Compound; Space group; System; Method; Remark; Result
tetragonal Nb₃As (130); P4₂/n, no. 86; -; r2SCAN meta-GGA; -; work function φ 3.7 eV
L12 TiZn₃; -; point defect Hᵢ; r2SCAN meta-GGA; in a cell of 8 atoms; "H binding energy (one added atom) -0.06 eV; volume change on inserting one H atom 1.5 Å³"
tetragonal BeSnSb₂; I-42d, no. 122; -; r2SCAN+rVV10; -; "elongation ratio of the Wulff shape 1; equilibrium morphology flatness 1.03; average surface energy of the equilibrium crystal shape 0.82 J/m2; formation energy of a 5-nanometer particle 0.151 eV atom⁻¹; sphericity of the equilibrium crystal shape 0.97"
orthorhombic In₂AlN₃; Cmc2₁, no. 36; -; HSE06 hybrid DFT; -; theoretical energy gap 2.1 eV
orthorhombic La₃AgN; Cmcm, no. 63; -; r2SCAN meta-GGA; -; magnetic moment 0.0 Bohr magnetons per atom
orthorhombic ScPtAl; Pnma, no. 62; -; r2SCAN meta-GGA; -; bulk modulus B 136 GPa
orthorhombic Ni₄SiB (111); Pnma, no. 62; slab: large; r2SCAN meta-GGA; -; "r²SCAN ΔE_ads(H) -0.62 eV; r²SCAN ΔE_ads(N) -0.79 eV; r2SCAN adsorption energy of H relative to that of N 0.166 eV"
tetragonal Zr₃Te; I-4, no. 82; -; r2SCAN meta-GGA; -; volume 23 Å³ per atom